Computed values

When LiAgCuPS₄ [Aem2] is calculated with SCAN+rVV10 (remark: doubtful: it includes the strain energy of another functional's geometry), the alloy formation enthalpy from the Aem2 parent compounds Ag₂CuPS₄ and Li₂CuPS₄ is 4.061 meV per atom.